Formula	Symmetry	System	Theory	Computed smallest direct gap [eV]
ScGe2SbTe5	P3m1	+2% (0001) biaxial strain	LDA	0.438